Computed values

At the rev-vdW-DF2 level, ZrPdIn2 [P4/mmm] shows a wavenumber of the lowest-lying optical phonon at the Brillouin zone centre (negative if imaginary) of 94.75 cm-1.

According to r²SCAN, Fe2CoNiPd4P4 [I-42m] has a wavenumber of the lowest-lying optical phonon at the Brillouin zone centre (negative if imaginary) of 59.31 cm-1.

According to HSE06, SnSi6C [P3m1] (at 5 GPa) has a wavenumber of the lowest-lying optical phonon at the Brillouin zone centre (negative if imaginary) of 29.04 cm-1.

According to Tersoff (force field), zincblende Si0.5Ge0.5 (+3.6% shear strain between [001] and [110]) has a wavenumber of the lowest-lying optical phonon at the Brillouin zone centre (negative if imaginary) of 436.3 cm-1.

At the r²SCAN level, GaAlBiSb (gallium aluminum bismuth antimonide) [Cc] (+4.5% shear strain between [001] and [010]) shows a wavenumber of the lowest-lying optical phonon at the Brillouin zone centre (negative if imaginary) of 48.07 cm-1.

According to MACE-MPA-0+D3(BJ) (machine-learned potential), CdAlPS [R3m] has a wavenumber of the lowest-lying optical phonon at the Brillouin zone centre (negative if imaginary) of 69.93 cm-1.

At the HSEsol level, PtPd2Cu intermetallic [P4/mmm] shows a wavenumber of the lowest-lying optical phonon at the Brillouin zone centre (negative if imaginary) of 138.0 cm-1.

At the r²SCAN level, Ag2VPO6 [C2/m] (at 8 GPa) shows a wavenumber of the lowest-lying optical phonon at the Brillouin zone centre (negative if imaginary) of 23.02 cm-1, an ε∞ (isotropic average) of 4.982 and a directionally averaged long-wavelength refractive index of 2.232.

According to MACE-MPA-0 (machine-learned potential), Zr3TaSi4 (zirconium tantalum silicide) [Pm] has a wavenumber of the lowest-lying optical phonon at the Brillouin zone centre (negative if imaginary) of 104.5 cm-1.

At the MACE-MPA-0 (machine-learned potential) level, ZnAl intermetallic [R-3m] shows a wavenumber of the lowest-lying optical phonon at the Brillouin zone centre (negative if imaginary) of 62.84 cm-1.

According to PET-OMat-S (machine-learned potential), Ga4B2As3Sb3 [P3m1] has a wavenumber of the lowest-lying optical phonon at the Brillouin zone centre (negative if imaginary) of 30.62 cm-1.

At the PBEsol level, In2Ti2O7 [C2/m] (-3% biaxial strain in the (001) plane, other dimensions held) shows a wavenumber of the lowest-lying optical phonon at the Brillouin zone centre (negative if imaginary) of 70.52 cm-1.

According to HSE06, Sc2N [R-3m] has a wavenumber of the lowest-lying optical phonon at the Brillouin zone centre (negative if imaginary) of 217.1 cm-1.

According to PBEsol, VPd2Zn [P4/mmm] (on the lattice of VNi2Zn) has a wavenumber of the lowest-lying optical phonon at the Brillouin zone centre (negative if imaginary) of 149.4 cm-1.

According to PBEsol, monoclinic BaPbO3 [C2/m] (on the lattice of SrPbO3) has a wavenumber of the lowest-lying optical phonon at the Brillouin zone centre (negative if imaginary) of 49.99 cm-1.

At the PBEsol level, AgCdAlS3 (silver cadmium aluminum sulfide) [Cm] shows a wavenumber of the lowest-lying optical phonon at the Brillouin zone centre (negative if imaginary) of 38.54 cm-1.

According to PBEsol, FeNi4Ge3 (iron nickel germanide) [P4/mmm] has a wavenumber of the lowest-lying optical phonon at the Brillouin zone centre (negative if imaginary) of 40.82 cm-1.

According to PBEsol, In2Al3As3P2 [R3m] (at 1.5 GPa) has a wavenumber of the lowest-lying optical phonon at the Brillouin zone centre (negative if imaginary) of 39.68 cm-1, an ε∞ (isotropic average) of 10.05 and a directionally averaged long-wavelength refractive index of 3.170.

According to PBEsol, Ru4PtAl5 intermetallic [P4/mmm] (on the lattice of Co4PtAl5) has a wavenumber of the lowest-lying optical phonon at the Brillouin zone centre (negative if imaginary) of 84.17 cm-1.

According to PET-OMAD-S (machine-learned potential), WNi4 [I4/m] (+1.2% uniaxial strain along [110]) has a wavenumber of the lowest-lying optical phonon at the Brillouin zone centre (negative if imaginary) of 172.2 cm-1.

At the SOGGA level, cubic ReO3 (at 12 GPa) shows a wavenumber of the lowest-lying optical phonon at the Brillouin zone centre (negative if imaginary) of 361.9 cm-1.

At the PBEsol level, TiCu2Al [P2/m] shows a wavenumber of the lowest-lying optical phonon at the Brillouin zone centre (negative if imaginary) of -33.80 cm-1.

According to PBEsol, Sc2S [P-3m1] has a wavenumber of the lowest-lying optical phonon at the Brillouin zone centre (negative if imaginary) of 179.8 cm-1.

At the PET-OMAD-S (machine-learned potential) level, ordered Mg0.25Cd0.25Hg0.5Te [I-42m] shows a wavenumber of the lowest-lying optical phonon at the Brillouin zone centre (negative if imaginary) of 12.74 cm-1, a lattice thermal conductivity at 300 K, averaged over x, y and z of 0.741 W/(m·K), a lattice contribution to the thermal conductivity normal to the c axis at 300 K of 0.788 W/(m·K), a c-axis component of the lattice thermal conductivity tensor at 300 K of 0.648 W/(m·K) and an average κL at 300 K (isotopically pure) of 0.744 W/(m·K).